DFT results

1. Pt2AuTe3 [P-3m1]: r2SCAN meta-GGA formation energy per atom -0.29 eV atom⁻¹
2. Ca2Ag3In2 [C2/m]: DFT-LDA (remark: doubtful: it includes the strain energy of another functional's geometry) formation energy per atom -0.33 eV atom⁻¹